[r²SCAN with HSE06 band edges] Cd on a Si (110) substrate: n-type Schottky barrier = 0.695 eV, p-type Schottky barrier = 0.424 eV [expt.: Cd on Si: Schottky barrier for electrons 0.78 eV (n-type Si, electrochemically deposited polycrystalline metal, I-V)]
[r²SCAN+rVV10 with HSE06 band edges] In6WO12 (0001) (R-3) with a Pt (111) (Fm-3m) overlayer (remark: this method failed a lab check: a barrier's change between two metals on one substrate): n-type Schottky barrier = 1.01 eV, p-type Schottky barrier = 2.71 eV